Hf2V2Ru in I4/mmm / r2SCAN meta-GGA / formation enthalpy -0.34 eV per atom
intermetallic W2Ir9Pd in P4/mmm, no. 123 / r2SCAN meta-GGA / formation enthalpy -0.22 eV per atom
intermetallic Ag6AuBi in P-6m2, no. 187 / r2SCAN meta-GGA / formation enthalpy 0.03 eV per atom
C13H13Cl3CuN4O2 in P-1, no. 2 / r2SCAN+rVV10 / formation enthalpy -0.31 eV per atom